Computed values

| formula | space group | system | method | remark | energy of substitution [eV] |
|---|---|---|---|---|---|
| La8P3NS3 | #166 | point defect Te_P, 1 out of 6 | PET-OMAD-S (machine-learned potential) | - | 0.26 |
| Cd2HfSnO6 | #146 | point defect Bi_Sn, 1 out of 4 | LDA | doubtful: it includes the strain energy of another functional's geometry | 2.87 |
| 3R-moly disulfide | #160 | point defect I_S (site 2 of 2), 1 out of 32 | HSE06+D3(BJ) | doubtful: it includes the strain energy of another functional's geometry | 2.39 |
| KCu2NbSe4 | #6 | point defect Ni_Cu (site 2 of 2), 1 out of 8 | r2SCAN+rVV10 | - | 0.31 |
| cubic zirconium pyrovanadate | #205 | point defect Pd_Zr, 1 out of 4 | r2SCAN+D3(BJ) | - | 11.20 |
| Mg2Y3Au3In | Cm | Ga substituting for Au (next to 2 In, 4 Mg and 3 Y), 1 in 9 | HSE06 | - | 0.58 |
| V4CrMn3 | P4/mmm | Nb substituting for Cr, 1 in 4 | BEEF-vdW | doubtful: it includes the strain energy of another functional's geometry | 0.95 |
| Y7Co2Te2 | #44 | point defect Se_Te (8-fold site), 1 out of 6 | r2SCAN+rVV10+SOC | doubtful: it includes the strain energy of another functional's geometry | -0.67 |
| ordered Mg0.4Cd0.6S0.8Te0.2 | #119 | point defect Au_Cd (next to 4 S), 1 out of 15 | HSE06 | doubtful: the cell isn't fully relaxed | 2.87 |
| CsB3H3 | #225 | point defect Si_B, 1 out of 24 | PBEsol | doubtful: the cell's symmetry or starting geometry may have kept it from a lower structure | 3.48 |
| BaY2O4 (barium yttrium oxide) | #227 | point defect Rb_Ba, 1 out of 8 | HSE06 | doubtful: the run may have ended in a false, metastable or unconverged electronic or spin state | 5.71 |
| Sc2Te3 (scandium sesquitelluride) | #2 | point defect Zr_Sc (site 2 of 5), 1 out of 16 | PBEsol | - | 0.87 |
| BaPdGa6 | #123 | point defect Cu_Pd, 1 out of 4 | rev-vdW-DF2 | doubtful: it includes the strain energy of another functional's geometry | 1.04 |
| TiNiAl5 | #160 | point defect Si_Al (site 5 of 5), 1 out of 20 | r2SCAN | - | 0.14 |
| CoNi3Cu2Al6 | #38 | point defect Ga_Al (next to 6 Al, 2 Cu and 6 Ni), 1 out of 12 | SOGGA | - | 0.38 |
| InGa6P7 | #160 | point defect Zn_Ga (site 1 of 6), 1 out of 18 | r2SCAN+rVV10 | - | 0.89 |
| γ-magnesium orthogermanate | - | point defect Lu_Mg, 1 out of 8 | AM05 | - | 0.00 |
| wurtzite zinc telluride | #186 | point defect Fe_Zn, 1 out of 18 | SOGGA11 | doubtful: it includes the strain energy of another functional's geometry | 1.27 |
| Mg7Sn | #139 | point defect In_Sn, 1 out of 9 | HSE06 | - | 0.13 |
| NbSe2 | P63/mmc | Mn substituting for Nb (site 2 of 2), 1 in 12 | r2SCAN+rVV10 | doubtful: it includes the strain energy of another functional's geometry | 1.57 |
| NbPt6In | #123 | point defect Sc_Nb, 1 out of 4 | HSE06 | - | -1.70 |
| Rh2Ga2Ge | P-3m1 | Pb substituting for Ga, 1 in 12 | PET-MAD-S 1.6 (machine-learned potential) | - | 1.11 |
| ordered Zr0.5Ti0.5Te2 | #10 | point defect Sb_Zr, 1 out of 4 | SevenNet-l3i5 (machine-learned potential) | doubtful: it includes the strain energy of another functional's geometry | 2.56 |
| Ta10Ga6C | #162 | point defect Si_Ga, 1 out of 12 | PBEsol | - | -1.00 |